{"formula": "α-quartz SiO2(0001) with 9.7 geminal silanols per nm²", "case": "O atom (in a molecule with no bond to the surface; bonded to C; accepting 2 H bonds from O) of intact adsorbed acetic acid, coverage 0.70 per nm²", "xc": "HSE06 ΔSCF on r2SCAN+rVV10 geometries", "remark": "its lab check passed, but had no case like this", "O 1s BE (vs. E_vac of the adsorbate-free surface, one-point calibration to experiment) [eV]": 538.60, "ΔBE(O 1s) vs. the substrate peak [eV]": 0.62}